Ca3Au2Bi2 in Immm was studied in r2SCAN+rVV10, where its shear modulus equals 12 GPa and its Young's modulus equals 33 GPa.
CaNi4P2 in P4_2/mnm was studied in r2SCAN, where its shear modulus equals 82 GPa and its Young's modulus equals 210 GPa.